First-principles data

CaGeTe2 [R-3m] by HSE06 => electron effective mass m* 0.21 m_0
HgInAlTe4 [I-4] by SCAN => electron effective mass m* 0.11 m_0
CuAgRb₂Te₂ [#187] by PBEsol => electron effective mass m* 0.07 m_0
Au₂CdGeS₂Se₂ [#5] by r2SCAN => electron effective mass m* 0.54 m_0
ZnSrBaSeO₆ [#216] by mBJ => electron effective mass m* 0.32 m_0
Li₂HOCl [#99] by MS1 => electron effective mass m* 0.52 m_0
GaLaSe₂ [#4] by HISS+SOC => electron effective mass m* 0.36 m_0
GaInZnS₃Te [#1] by PBEsol => electron effective mass m* 0.18 m_0
AlGa₄YN₆ [#156] by r2SCAN => electron effective mass m* 0.23 m_0
ZnPb₃STe₃ [#160] by PBEsol => electron effective mass m* 0.84 m_0
BaZrAs2O8 [P-3] by PBEsol => electron effective mass m* 0.60 m_0
KSiH₃ (potassium silyl) [#11] by SCAN+rVV10 => electron effective mass m* 0.78 m_0
RhNbSi [#216] by WC => electron effective mass m* 0.17 m_0
Ag₄Mg₂Si₂SeS₇ [#6] by PBEsol => electron effective mass m* 0.21 m_0
GaAlIn₂S₂Se₂ [#6] by PBEsol+D3(BJ) => electron effective mass m* 0.17 m_0
CaWSe4 [I41/a] by r2SCAN => electron effective mass m* 0.76 m_0
Al5PAs4 [I-4m2] by rev-vdW-DF2 (remark: doubtful) => electron effective mass m* 0.39 m_0
LiSbSe₂ [#166] by GAM => electron effective mass m* 0.18 m_0
La₂TeH₄ [#166] by LDA => electron effective mass m* 0.72 m_0
AuCs₃Br₂ [#139] by mBEEF => electron effective mass m* 0.55 m_0
Na2AcLaSe4 [P2/m] by mTASK (remark: doubtful) => electron effective mass m* 0.66 m_0
Zn₂CdSeTe₂ [#156] by PBEsol+U (remark: doubtful: the gap is so narrow that the bands may be inverted) => electron effective mass m* 0.06 m_0
Sc2YAl2N5 [R3m] by r²SCAN+D3(BJ) => electron effective mass m* 0.33 m_0
MgZn2WN4 [I-42m] by LDA => electron effective mass m* 0.58 m_0